Calculated properties

When Pt substituting for one Ti atom 2.8 Å beneath the Si/Ti-terminated (131) surface of C54 TiSi2 (axes chosen so that a < b < c) is calculated with r²SCAN+rVV10 on rescaled rev-vdW-DF2 geometries (remark: the same calculation in rev-vdW-DF2 missed its lab check on pure metals), the substitution energy E_sub (Pt on the Ti site, elemental solid reference states) is 1.23 eV and the E_seg (vs. equivalent site 4.6 Å deep, negative when this site is preferred) is 0.27 eV.